First-principles data

| Crystal | Case | Functional | Remark | Result |
|---|---|---|---|---|
| reaction of HF with YF₂(H₂O)–OY(OH)₂(H₂O) (model compound for Y₂O₃) that cleaves the Y–O linkage in aqueous solution | extra explicit waters: 3, etchant: 1 M, path: new group binds to the metal first | ωB97M-V/SMD//B3LYP-D4 | this method missed its lab check; the metal has fewer neighbors than in many solids, so may react far more easily than its film; the metal may hold too few waters; ωB97M-V's barriers on metals are below measured ones; forms with a further bridge, which can be much lower, were left out | Gibbs energy of activation at 25 °C taken as the largest increase from the reactants or any preceding minimum 46.8 kJ/mol; log₁₀(k_TST/s⁻¹) per bond (25 °C, [etchant] = 1 M) 4.6 |
| pristine Cu(111) | P atom (bonded to 3 H, and to Cu of the surface) of intact adsorbed PH3, 1.14 nm⁻² coverage | r2SCAN ΔSCF on r2SCAN+rVV10 geometries | not checked against measurements | ΔEB(P 2p3/2) relative to P bound to 3 H in PH₃(g), with the adsorbate-free work function φ added to the Fermi-referenced EB -1.17 eV; initial-state P 2p3/2 CLS vs P bonded to 3 H in PH₃(g), after adding Φ of the adsorbate-free surface 2.03 eV; relaxation contribution to the P 2p3/2 chemical shift relative to P bonded to 3 H in the free PH₃ molecule, after addition of the adsorbate-free substrate's work function -3.20 eV |